Simulation summary

compound  symmetry  system  method  remark  result
tetragonal titanium trialuminide  I4/mmm, tetragonal  chemical (antisite) disorder, D0₂₂ structure, antisite disorder with LRO S = 0.75 (1 ordered, 0 random), initial magnetic moments parallel  PBEsol  relaxed without spin  typical Ti–Ti NN distance 2.84 Å; typical shortest Ti–Al distance for each Ti atom 2.72 Å; typical Al–Al NN distance 2.73 Å
cubic tungsten  Im-3m, cubic  Ti randomly substituted for W, concentration of 6.0 per 100 host sites  PBEsol  -  typical Ti–Ti NN distance 3.21 Å; typical shortest Ti–W distance for each Ti atom 2.72 Å; typical W–W NN distance 2.71 Å